DFT results

Pb substituting for Ga in YPt4GaAl2 [R-3m] (1 in 4) was studied in SevenNet-0 (machine-learned potential), where its substitutional energy equals 2.3 eV.